{"compound": "C2 Ta1 W3", "space_group": "P63/mmc", "system": "-0.75% biaxial strain parallel to (10-10)", "method": "DFT-PBEsol", "a [Å]": 3.015, "c-axis lattice parameter [Å]": 19.42, "ρ [g cm⁻³]": 16.55, "average nearest-neighbor distance ⟨dNN⟩ [Å]": 2.236, "minimum distance from C to its nearest neighbors [Å]": 2.086, "longest C bond length in the first coordination shell [Å]": 2.177}
{"compound": "Ge2 O8 Si1 Sn1", "space_group": "P3", "method": "DFT-PBE", "a [Å]": 5.289, "c-axis lattice parameter [Å]": 9.374, "ρ [g cm⁻³]": 3.072, "average nearest-neighbor distance ⟨dNN⟩ [Å]": 1.715, "minimum distance from Si to its nearest neighbors [Å]": 1.619, "longest Si bond length in the first coordination shell [Å]": 1.638}